{"formula": "monoclinic HfO2", "sg": "P21/c", "case": "interstitial Co, charge 0, spin 1/2, about C1 symmetry, nucleus: Hf with 7 O at 2.06 to 2.28 Å and 1 Co at 2.71 Å, 2.71 Å from the atom with the most spin", "xc": "r²SCAN on HSE06 geometries", "remark": "hardly checked against measurements for such a metal; the orbital term is left out, and may be large; the isotropic part lacks core polarization", "isotropic ¹⁷⁷Hf hyperfine coupling a [MHz]": -2.96, "axial ¹⁷⁷Hf hyperfine coupling b (A∥ = a + 2b) [MHz]": -2.96}
{"formula": "gas-phase dissociative electron attachment e⁻ + SiMe3(iPr) → SiMe2(iPr) + CH3⁻", "xc": "CCSD(T)//ωB97X-D3(BJ)", "remark": "not checked against measurements", "thermochemical threshold energy at 0 K [eV]": 3.88}
{"formula": "adsorbed Rh2 cluster on fully passivated Si(100)-(2×1) with one Si–NH2 and one Si–H bond per dimer and every NH2 on the same side of the dimer row", "case": "lowest-energy structure found, surface reactions included", "xc": "HSE06+D3(BJ)//r²SCAN+rVV10", "remark": "the same calculation in r2SCAN+rVV10 missed its lab check; may include a change of the surface itself; an atom lies within the surface; it reacts with the surface, and a lower structure may well be missing", "binding energy per atom against isolated adatoms (positive if bound) [eV]": 0.20, "binding energy per atom against free atoms (positive if bound) [eV]": 4.72}
{"formula": "SiF adsorbed on Mo(321)", "case": "A = 1.11 nm²", "xc": "rev-vdW-DF2", "work function (0.9 per nm²) [eV]": 4.77, "mean Bader charge per adsorbate (0.9 per nm²) [e]": -0.42, "work function (3.6 per nm²) [eV]": 5.66, "mean Bader charge per adsorbate (3.6 per nm²) [e]": -0.37, "work function (5.4 per nm²) [eV]": 6.05, "mean Bader charge per adsorbate (5.4 per nm²) [e]": -0.30}
{"formula": "beta-gallium oxide", "case": "oxygen-site arsenic (As_O), at the O site with 3 Ga neighbors (average distance 1.91 Å), spin moment 1 μB in the 0 charge state and 0 μB in the -1 charge state", "xc": "HISS + one-dimensional multiphonon theory with HSE06 coupling", "remark": "one charge is never the lowest (negative U); such values missed their lab check badly, and real capture can be far faster", "direct multiphonon capture cross-section at 300 K (electron capture at charge 0) [cm²]": 3.9e-16}
{"formula": "amorphous Si3N4 surface with 4.3 NH2 nm⁻² and 4.3 NH nm⁻²", "case": "reaction Mo(CO)6 → Mo(CO)5* + CO at a full inhibitor layer of CF3COOH (bound by CF3COOH + NH2* → C2O2F3* + NH3; 3.4 per nm²), less one molecule per cell,, 10 Pa gas pressure, 1.16 nm² cell", "xc": "transition-state theory on ωB97M-V//r²SCAN+rVV10", "remark": "not checked against measurements; its edge-sharing tetrahedra may be unusually reactive; one patch of a glass that a learned potential made; the slab has a lower form; with estimated vibrations", "log10 of the rate constant of the reaction from the adsorbed state in s⁻¹ (250 °C)": -1.6}
{"formula": "the transition state of the gas-phase insertion RhCl(CO)2 + SiF2 → Rh(SiClF2)(CO)2", "case": "singlet path, step 2 of 2", "xc": "ωB97X-D3(BJ)", "magnitude of the imaginary frequency [cm-1]": 109, "C-Si distance (additional bond between the two reactants) [Å]": 2.71, "C-Si Mayer bond order (additional bond between the two reactants)": 0.17, "total Hirshfeld charge on the first reactant's atoms [e]": 0.01}
{"formula": "rutile-type TiO2 with 2 substitutional Al on the Ti sublattice and 1 vacancy on the O sublattice per 16-formula-unit cell", "case": "(110) film with in-plane lattice fixed to SnO2, most favorable arrangement found, P1 symmetry, a ≤ b in the ideal rutile frame", "xc": "PBEsol on r²SCAN+rVV10 geometries", "remark": "not checked against measurements; the rutile cell can't hold a distortion that may lower it; for one orientation of the dopants", "mean Born effective charge of Al along a [e]": 3.60, "mean Born effective charge of Al along b [e]": 3.84, "mean Born effective charge of Al along c [e]": 3.77, "mean Born effective charge of Ti along a [e]": 5.07, "mean Born effective charge of Ti along b [e]": 5.07, "mean Born effective charge of Ti along c [e]": 5.91}
{"formula": "NiI2 adsorbed on Ni/Si-terminated NiSi(111)", "xc": "rev-vdW-DF2", "remark": "some starts fell apart, so it may be short-lived", "zero-point energy change on adsorption [eV]": 0.02, "net Bader charge on the adsorbate [e]": -0.85, "work function change on adsorption (one adsorbate per 1.16 nm²) [eV]": 0.08, "highest harmonic wavenumber of the adsorbate [cm-1]": 221}
{"formula": "amorphous SiO2 with 4.1 OH per nm²", "case": "HfCl4 adsorbed on a full inhibitor layer of tris(dimethylamino)(methyl)silane (bound by SiMe(NMe2)3 + H* → SiC5H15N2* + C2H7N; 1.4 per nm²), 1.45 nm² cell", "xc": "r²SCAN+rVV10", "remark": "not checked against measurements; one patch of a glass that a learned potential made; the slab has a lower form", "molecular adsorption energy (negative if bound) [eV]": -0.85}
{"formula": "Cu(CF3C(O)CC(CF3)O)(hfac) adsorbed on Cu(111)", "case": "hfac: hexafluoroacetylacetonate", "xc": "RPBE//rev-vdW-DF2", "remark": "the same calculation in rev-vdW-DF2 missed its lab check", "formation energy (against Cu(s), H2O(g), CH4(g), HF(g) and H2(g)) [eV]": 25.09}
{"formula": "cubic yttrium oxide", "sg": "No. 206", "case": "oxygen divacancy (V_O–V_O), charge -1, spin 1/2, about C2 symmetry, nucleus: Y with 4 O at 2.31 to 2.34 Å, with the most spin", "xc": "hybrid DFT (HSE06)", "remark": "hardly checked against measurements for such a metal; the orbital term is left out, and may be large; the isotropic part lacks core polarization", "isotropic ⁸⁹Y hyperfine coupling a [MHz]": -21.1, "axial ⁸⁹Y hyperfine coupling b (A∥ = a + 2b) [MHz]": -4.23}